{"compound": "clean Cu(111) single-crystal surface", "system": "ordered monolayer of the carboxylic acid C7H5F9O2 (R-COOH → RCOO* + ½ H2, R = 1H,1H,2H,2H-perfluorohexyl), 2.6 molecules per nm², 1 per cell", "method": "BEEF-vdW on rev-vdW-DF2 geometries", "remark": "this kind of calculation missed its lab check; such changes were mostly too negative", "overlayer-induced change in work function ΔW [eV]": -0.08}